DFT results

1. SiH3Cl adsorbed on Si-terminated Mo3Si(110) precovered with 8.9 Si per nm², 1.35 nm² cell: optB88-vdW//rev-vdW-DF2 (remark: the same calculation in rev-vdW-DF2 missed its lab check on clean surfaces) adsorption energy (negative if bound) -0.48 eV
2. N2O on (111)-oriented rhodium with a preadsorbed MeCp density of 1.9 × 10¹⁴ cm⁻², supercell area of 1.57 nm²: optB88-vdW//rev-vdW-DF2 (remark: the same calculation in rev-vdW-DF2 missed its lab check on clean surfaces) adsorption energy (negative if bound) -0.92 eV
3. MeOH adsorbed on bare 4H-SiC(11-20), 0.93 intact molecules per nm²: RPBE-D3//r2SCAN+rVV10 (remark: the same calculation in r2SCAN+rVV10 missed its lab check; at best metastable, as a reacted form is lower in r2SCAN+rVV10) adsorption energy (negative if bound) -1.51 eV
4. CoCp(CO)2 adsorbed on bare wurtzite ZnO(10-10), 0.75 intact molecules per nm²: ωB97M-V//r2SCAN+rVV10 (remark: not checked against measurements) adsorption energy (negative if bound) -1.92 eV
5. Mo(CO)6 adsorbed on chlorinated rutile TiO2(110), with 2.6 terminal Cl and 2.6 bridging Cl per nm², coverage 0.87 per nm², intact: HSE06-D3//r2SCAN+rVV10 (remark: not checked against measurements; depends on the slab's thickness) adsorption energy (negative if bound) -1.03 eV
6. SiH2(NHtBu)2 adsorbed on Si0.5Ge0.5(100), with OH on each dimer's Si and H on its Ge, on alternate sides of the row, 0.41 intact molecules per nm²: ωB97M-V//r2SCAN+rVV10 (remark: not checked against measurements; one random arrangement of the alloy) adsorption energy (negative if bound) -1.02 eV
7. Mo((CH3)3CN)2(N(CH3)2)2 adsorbed on Mo(321) precovered with 16.2 B per nm², supercell area of 1.67 nm²: rev-vdW-DF2 (remark: this method missed its lab check on clean surfaces; an adsorbed state may be short-lived) adsorption energy (negative if bound) -4.21 eV
8. SiFI3 adsorbed on Co/Si-terminated CoSi2(110): r2SCAN+rVV10//rev-vdW-DF2 (remark: the same calculation in rev-vdW-DF2 missed its lab check) adsorption energy (negative if bound) -1.15 eV, formation energy (against HF(g), SiH4(g), HI(g) and H2(g)) -4.48 eV
9. MoI4 on Si-terminated tetragonal MoSi2(112) with 7.3 preadsorbed H atoms per nm², supercell area of 1.24 nm²: rev-vdW-DF2 (remark: this method missed its lab check on clean surfaces; the surface itself rearranges; the layer rearranges into a higher form than its reference, and a lower one may exist; it may split as it lands) adsorption energy (negative if bound) -2.15 eV
10. SiMe3(NMe2) adsorbed on GaAs(100)-(2×2), ending in As-S pairs, 0.78 intact molecules per nm²: r2SCAN+rVV10 (remark: not checked against measurements) adsorption energy (negative if bound) -0.67 eV
11. NH3 adsorbed on the Ru/Si-terminated (110) facet of RuSi with CsCl-type structure at an N precoverage of 6.2 per nm², supercell area of 0.97 nm²: r2SCAN+rVV10//rev-vdW-DF2 (remark: the same calculation in rev-vdW-DF2 missed its lab check on clean surfaces; the surface itself rearranges) adsorption energy (negative if bound) -1.53 eV, change in adsorption energy from the clean surface (positive if weaker) -0.43 eV
12. CuCl* on Al-terminated θ-CuAl2(001) with 19.2 H* per nm² already present, supercell area of 1.46 nm²: RPBE//rev-vdW-DF2 (remark: the same calculation in rev-vdW-DF2 missed its lab check on clean surfaces) adsorption energy (negative if bound) -2.79 eV